Computed values

crystal  case  theory  remark  shortest bond length Y-O [Å]  longest bond length Y-O [Å]  bond length Y-F [Å]  bond length Y-Cl (to the adsorbate) [Å]
fluorinated bixbyite Y₂O₃(111) with a bridging fluorine density of 3.1 × 10¹⁴ cm⁻²  surface Y atom (bonded to 5 O and F, and to Cl of the adsorbate; 1.4 Å below the adsorbate-free surface's top heavy atom; one of 2 alike) beside reacted MoO2Cl2 (split into ClMoO2 (on O and Y) and Cl (on Y)), adsorbed at a surface density of 0.52 × 10¹⁴ per cm²  r²SCAN+rVV10  other products may be lower  2.24  2.38  2.70  2.97